Crystal; Space group; Method; Calculated bandgap energy [eV]
rhombohedral Al2As4In5Sb3; R3m; MGGAC; 0.6